amorphous In-Ga-Zn oxide (In:Ga:Zn = 3:1:1), Ga atom (bonded to 5 O; 3.82 Å from the defect) at an O vacancy holding two H (charge 0; as two H on metals; the missing O was bonded to 3 In; nearest metals In at 2.0 Å, In at 2.2 Å, In at 2.5 Å, Zn at 2.6 Å and In at 3.6 Å) / HSE06 on r²SCAN geometries (remark: such values missed their lab check; a learned potential made the glass) / C_Q (e²qQ/h) of ⁷¹Ga 18.0 MHz
bare Mo(110) surface, triethylaluminium adsorbed on a full inhibitor layer of butanethiol (bound by BuSH → C4H9S* + ½ H2; 5.9 per nm²), less one molecule per cell,, 1.54 nm² cell, gas at 10 Pa / transition-state theory on r²SCAN+rVV10 (remark: not checked against measurements; with estimated vibrations) / log10 of the equilibrium site occupancy (fraction of sites) by the intact molecule at 250 °C, neglecting reactions -9.2
HfZrO4 (Pc), interstitial H, polar orthorhombic phase, Hf and Zr in alternate (001) planes, charge 0, spin 1/2, about C1 symmetry, nucleus: O with 2 Zr at 2.12 to 2.29 Å and 2 Hf at 2.13 to 2.20 Å, 2.29 Å from the atom with the most spin / r²SCAN on HSE06 geometries (remark: this charge is never the stable one) / electric quadrupole interaction constant eQV_zz/h of O-17 -1.25 MHz / Voronoi spin population of the atom 0.029 electrons
polar orthorhombic (Pca21) HfO2 with Al on 6.25% of the cation sites and compensating vacancies on 1.56% of the O sites, clamped to the polar phase's (001) plane at +3% biaxial strain, in its own lowest orientation, one quasi-random Hf30Al2O63 cell / DFT (LDA) (remark: not checked against measurements) / pseudocubic short-axis length 4.865 angstrom / pseudocubic lattice parameter bpc, with apc ≤ bpc ≤ cpc 5.107 angstrom / length of the longest pseudocubic cell edge 5.322 angstrom
Al-doped anatase TiO2 with 2 Al substituting for Ti and 1 oxygen vacancy per 12 formula units, lowest arrangement found, stress-free, space group C2/m, the ideal anatase cell's axes a ≤ b / r²SCAN+rVV10 (remark: this method missed its lab check) / polar soft-mode frequency ωSM along a 164 cm⁻¹ / b-axis soft-mode frequency 132 cm⁻¹ / soft-mode frequency along the c axis 381 cm⁻¹ / soft-mode share of the a-axis lattice permittivity 0.18 / ratio of the soft-mode dielectric strength to the ionic permittivity along b 0.22 / proportion of the ionic dielectric response along c arising from the soft phonon 0.55
gas-phase dissociative electron attachment e⁻ + Mg(NMe2) → Mg + NMe2⁻ / B2GP-PLYP-D3(BJ)//ωB97X-D3(BJ) (remark: not checked against measurements) / thermochemical threshold Eth(0 K) 0.85 eV
O-vacancy defect in an a-Ga-Zn-O film composition of Ga:Zn = 1:2 (atomic), 156-atom sample no. 5 / HISS (remark: a learned potential made the glass; not checked against measurements) / long-range migration enthalpy Em from the ground-state site, q = +2 1.66 eV
Ge-doped wurtzite GaN with Ge on 12.5% of cation sites and charge-compensating vacancies on 4.17% of cation sites, stress-free, one quasi-random Ga40Ge6N48 cell, single domain / DFT-PBEsol (remark: not checked against measurements) / e33 0.78 C/m2 / e31 -0.38 C/m2 / e15 -0.29 C/m2 / effective thin-film piezoelectric coefficient e31,f -0.57 C/m2
F + Cd system (two neutral atoms in free space), lowest electronic state found, relative to the separate atoms / scalar-relativistic PBE0 (remark: not checked against measurements) / potential energy of interaction with the atoms 1.1 Å apart 41.11 eV / potential energy of interaction with the atoms 1.2 Å apart 24.29 eV / potential energy of interaction with the atoms 1.3 Å apart 13.50 eV / potential energy of interaction with the atoms 1.4 Å apart 6.713 eV / potential energy of interaction with the atoms 1.5 Å apart 2.531 eV / potential energy of interaction with the atoms 1.6 Å apart 0.030 eV
fluorite calcium fluoride, La-for-Ca substitution, in its lowest form at each charge / hybrid DFT (HSE06) (remark: not checked against measurements) / V_rel (q = 0) 12.9 Å3
2H-tungsten disulphide, Ta interstitial / hybrid DFT (HSE06) / distance between Ta and its nearest neighbor S in the +2 charge state 2.49 angstrom / distance between Ta and its nearest neighbor S in the 0 charge state 2.30 angstrom / distance between Ta and its nearest neighbor S in the -1 charge state 2.28 angstrom
layered hexagonal (held flat) Al0.75Sc0.25N with Hf on 18.8% of the cation sites and compensating vacancies on 6.25% of the cation sites, stress-free, one quasi-random Al24Sc12Hf9N48 cell / DFT (r2SCAN) (remark: not checked against measurements) / a-axis length 3.490 angstrom / lattice constant c 4.393 angstrom
Ru(OH)* + H* -> Ru* + H2O* on ruthenium(10-15) / RPBE//rev-vdW-DF2 (remark: the saddle is only one stage's, and another may be higher; DFT didn't follow the whole path) / barrier height from the separately adsorbed reactants 1.22 eV
complexation equilibrium [Ag(H2O)5]⁺ + C5H7O2⁻ ⇄ [Ag(C5H7O2)(H2O)] + 4 H2O in water, ligand, in any protonation state: acetylacetonate / PBE0-D3(BJ)/SMD//B3LYP-D4 with no outer waters (remark: the same calculation in ωB97M-V/SMD missed its lab check; the method's mean absolute error on like measurements is 8.8 log units; a structure keeps a stray imaginary mode) / lg K for complex formation at 25 °C 11.1
normal-density amorphous SiO2 generated by bond switching, one Ne atom, at one cell's lowest site, centred 3.11 Å from the nearest atom of the undisturbed glass, closest contact Ne to O 3.11 Å / r²SCAN on r²SCAN+rVV10 geometries (remark: not checked against measurements; the glass is a bond-switching model) / insertion energy (from the gas phase, negative when bound) -0.06 eV
gas-phase DI channel e⁻ + CH2I → 2e⁻ + CHI⁺ + H / PBE0-D3(BJ)//ωB97X-D3(BJ) (remark: not checked against measurements) / thermochemical threshold Eth(0 K) 13.02 eV
an O vacancy holding one H in amorphous InGaZnO4 of low density (5.24 g/cm³), mean over sites / r²SCAN + transition-state theory (remark: a learned potential made the glass; not checked against measurements) / log10 of the hop rate (s⁻¹) for the lowest-barrier jump of metal-bound H to form a hydroxyl, charge state +1, 100 °C -2.8 / log10 of the hop rate (s⁻¹) for the lowest-barrier jump of metal-bound H to form a hydroxyl, charge state +1, 250 °C 1.8 / log10 of the hop rate (s⁻¹) for the lowest-barrier jump of metal-bound H to form a hydroxyl, charge state +1, 400 °C 4.4
amorphous In-Ga-Zn oxide (In:Ga:Zn = 4:1:1), O atom (bonded to 4 In; 3.17 Å from the defect) at interstitial H (charge -1; as a hydroxyl; nearest metals In at 2.3 Å, Zn at 2.4 Å, In at 2.6 Å, In at 2.7 Å and In at 3.4 Å) / DFT (r2SCAN) (remark: not checked against measurements; a learned potential made the glass; it may ionize in a larger cell; metals trap two of the electrons, and in HSE06 such forms are almost never as stable as charge +1; includes a lasting rearrangement of the glass; without the cell's charged background, about 0.2 eV higher per unit of positive charge; with the core hole its sign may differ) / O 1s binding energy shift in the initial-state approximation, relative to the O mean in the pristine film -0.22 eV / defect-induced initial-state shift in the O 1s binding energy of the same atom 0.09 eV
β-Si3N4(0001) with NH2 and NH coverages of 6.0 and 6.0 nm⁻², band of the bend of CH bonded to two C and Hf (the 4th highest in wavenumber of 5 such; 2 modes per cell) at the reacting site after the step N-H* + HfCp(NMe2)3 → N-Hf(C5H5)(NMe2)2* + HNMe2, 1.5 nm² cell / rev-vdW-DF2 (remark: not checked against measurements; the product may have lower forms) / integrated IR absorption intensity per cell, polarised along the surface normal 3.2 km/mol
Sn on W's site in free-standing monolayer 2H-WSe2 / hybrid DFT (HSE06) (remark: the spin is unsure; such sites, shapes and spins missed their lab check) / spin magnetic moment per supercell, charge state +1 3 Bohr magnetons / spin magnetic moment per supercell, charge state 0 2 Bohr magnetons
vacancy-compensated Gd-doped Hf0.5Zr0.5O2 (monoclinic, P21/c) with 6.25% Gd on cation sites and 1.56% vacancies on O sites, clamped to the polar phase's (111) plane at +3% biaxial strain, in its own lowest orientation, one quasi-random Hf15Zr15Gd2O63 cell / r²SCAN+rVV10 (remark: not checked against measurements) / relative energy (polar Pca2_1 film = 0) -33.4 meV per formula unit
the aqueous equilibrium [MoO(O2)2(H2O)2] + H2O2 ⇌ [MoO(H2O2)(O2)2(H2O)] + H2O, ligand, in any protonation state: peroxide / r²SCAN-D4/SMD//B3LYP-D4 with no outer waters (remark: not checked against measurements, and ωB97M-V/SMD's mean absolute error on binding constants is 8.1 log units) / log10 equilibrium constant (25 °C) -2.8
amorphous HfAl2O5, reaction Hf-O + H2O → Hf-OH + H-O of one molecule with one Hf-O bond, at one 2.23 Å bond picked as typical, with the attacked Hf bonded to 5 O, and the leaving O to 1 Al and 2 Hf at angles of 100° and 140° to the bond / PBE0-D3(BJ) on r²SCAN+rVV10 geometries (remark: a learned potential made the glass; the molecule falls apart with no barrier) / calculated cell bandgap at the Γ point after the reaction 6.38 eV
INT2 for B–N bond cleavage in B(OH)2-NHSiH3 (SiBN cluster model) by aqueous OH⁻, 3 further explicit waters, etchant at 1 mol/L, associative path; at this point: adduct / ωB97M-V/SMD//B3LYP-D4 / B-N Wiberg bond order (bond to the leaving group) 0.51 / IAO atomic charge at the B centre 0.86 e / net atomic charge of the leaving N from IAO population analysis -0.89 e
O vacancy near the amorphous HfO2/amorphous InGaZn4O7 interface, 2.7 Å into the amorphous InGaZn4O7 from interface 1, total charge +1, reaction: H in the O vacancy → the vacancy + H on a nearby anion / r²SCAN + transition-state theory with a kT/h prefactor (remark: one path at one site in one model; the reactants have a lower arrangement; not checked against measurements) / log10(kf/s⁻¹) with zero-point energy correction at 125 °C -1.4 / log10(kf/s⁻¹) with zero-point energy correction at 400 °C 4.7
amorphous Al2O3 with 7.2 OH per nm², MoOCl4 adsorbed on a full inhibitor layer of acetic acid (bound by AcOH + OH* → C2H3O2* + H2O; 5.4 per nm²), 1.11 nm² cell / transition-state theory on HSE06-D3(BJ)//r²SCAN+rVV10 (remark: not checked against measurements; one patch of a glass that a learned potential made; the reference layer relaxed to a lower form; the slab has a lower form; with estimated vibrations) / Arrhenius E_des for intact molecular desorption at 400 °C 0.95 eV / log10(k_des/s⁻¹) for molecular desorption at 250 °C 8.4 / log10(k_des/s⁻¹) for molecular desorption at 400 °C 10.4 / log10(k_des/s⁻¹) for molecular desorption at 550 °C 11.7
amorphous In-Ga-Zn oxide (In:Ga:Zn = 1:3:6), Zn atom (bonded to 4 O; to 5 O without the defect; 3.19 Å from the defect) at interstitial H (charge -1; as H on metal; nearest metals Ga at 1.6 Å, Zn at 2.0 Å, Zn at 2.1 Å, Zn at 3.2 Å and Zn at 3.3 Å) / DFT (r2SCAN) (remark: such values missed their lab check; a learned potential made the glass; usually not the lowest form at this charge) / ⁶⁷Zn quadrupole coupling C_Q (eQV_zz/h) -18.5 MHz / quadrupolar asymmetry 0.43
monoclinic hafnia (P2_1/c), N-for-O substitution adjacent to a C-for-O substitution, charge 0, spin 1/2, on the O site with 4 Hf at a mean 2.20 Å and the O site with 3 Hf at a mean 2.08 Å, about C1 symmetry, nucleus: O with 3 Hf at 2.02 to 2.14 Å, 2.92 Å from the atom with the most spin / hybrid DFT (HSE06) (remark: this charge is never the stable one) / isotropic hyperfine interaction with the oxygen-17 nucleus -8.77 MHz / ¹⁷O anisotropic HFCC A_aniso (A∥ = A_iso + 2A_aniso) -3.84 MHz / Voronoi spin population of the atom 0.029 electrons / integrated s spin density inside the atomic PAW sphere 0.001 electrons / atomic p spin population ρp (PAW sphere) 0.017 electrons
amorphous ternary oxide containing indium and gallium in a mole ratio of 1 to 2, O atom (bonded to 1 In and 2 Ga; 3.96 Å from the defect) at an O vacancy holding one H (charge -1; as H on metal; the missing O was bonded to 4 In; nearest metals In at 2.0 Å, In at 2.1 Å, In at 2.2 Å, In at 2.8 Å and Ga at 3.3 Å) / HSE06 on r²SCAN geometries (remark: such values missed their lab check; a learned potential made the glass; metals trap two of the electrons, and in HSE06 such forms are almost never as stable as charge +1) / ¹⁷O quadrupolar coupling constant C_Q 6.17 MHz
amorphous mixed oxide of indium, gallium and zinc in the atomic proportions 1:3:2, O atom (bonded to 1 In and 2 Ga; 3.01 Å from the defect) at an O vacancy (charge 0; the missing O was bonded to 1 In, 1 Ga and 2 Zn; nearest metals Ga at 1.5 Å, Zn at 1.5 Å, Zn at 2.3 Å, In at 2.7 Å and Ga at 3.4 Å) / HSE06 on r²SCAN geometries (remark: such values missed their lab check; a learned potential made the glass) / ¹⁷O quadrupolar coupling constant C_Q 5.69 MHz
the gas-phase reaction VBr4 → VBr3 + Br / PBE0-D3(BJ) / V-Br internuclear distance to the outgoing ligand in the undissociated reactant 2.273 angstrom / Wiberg-Mayer bond order to the leaving group (total) 1.08 / reciprocal of the compliance constant of the bond that breaks 228 N/m / Bader charge of the leaving ligand in the reactant -0.42 e / ΔE_elec for dissociation into unrelaxed fragments 280 kJ/mol
short-circuited TaN(111)/Pca2_1-Hf0.5Zr0.5O2(001)/TaN(111) heterostructure with each electrode terminated by its Ta plane, 8 cation planes thick, ordered alloy, rock-salt TaN strained to fit the film, abrupt single-domain model, polarization counted from cubic fluorite, polarized from bottom to top, with one O moved from the film's outermost layer into the electrode at the top interface, one per 79 Å², neutral cell, planes counted from the interface that the polarization points away from / r²SCAN+rVV10 (remark: not checked against measurements; an electrode reconstructed; the vacancy moved or changed its form; the defect is spread over several sites) / defect-induced Δ(E_band − EF) in cation plane 1 0.00 eV / defect-induced Δ(E_band − EF) in cation plane 2 -0.03 eV / defect-induced Δ(E_band − EF) in cation plane 3 -0.06 eV / defect-induced Δ(E_band − EF) in cation plane 4 -0.09 eV / defect-induced Δ(E_band − EF) in cation plane 5 -0.11 eV / defect-induced Δ(E_band − EF) in cation plane 6 -0.13 eV